Y4Ru2Pd (R-3m) / r²SCAN / spectral extent of optical hyperbolicity: 0.00 eV / average imaginary part of the interband relative permittivity (800–2500 nm): 39
Sr2Ir4SnSb3 (P-4m2) / r²SCAN / spectral extent of optical hyperbolicity: 0.00 eV / average imaginary part of the interband relative permittivity (800–2500 nm): 37
Rh2TaIn (P4/mmm) / r²SCAN / spectral extent of optical hyperbolicity: 0.00 eV / average imaginary part of the interband relative permittivity (800–2500 nm): 30
HfCu2Zn3 (P63/mmc) / r²SCAN / spectral extent of optical hyperbolicity: 0.00 eV / average imaginary part of the interband relative permittivity (800–2500 nm): 42